DFT results

Q: What does GGA-PBEsol give for NbSiAs (P4/nmm)?
A: The density of states within about 0.2 eV of the Fermi level is 0.196 states/eV per atom, the Drude plasma energy (mean over directions) is 2.051 eV, the Drude plasma energy (in the basal plane) is 2.133 eV, the Drude plasma energy (along c) is 1.877 eV, the resistivity times mean free path, ρλ (mean over directions) is 49.15 10⁻¹⁶ Ω m² and the resistivity times mean free path, ρλ (in the basal plane) is 44.13 10⁻¹⁶ Ω m².

Q: What does GGA-PBE give for AgAl (P-3m1)?
A: The density of states within about 0.2 eV of the Fermi level is 0.301 states/eV per atom.

Q: What does LAK give for epsilon-TiH2 (I4/mmm)?
A: The density of states within about 0.2 eV of the Fermi level is 0.342 states/eV per atom.

Task: estimate the WC result for Ti$_2$AlC MAX phase.
Answer: density of states within about 0.2 eV of the Fermi level 0.334 states/eV per atom